HISS predicts that the Al2SiS(1 1 0) surface (I-42d) (11.7 Å slab) has a calculated band gap of 1.44 eV.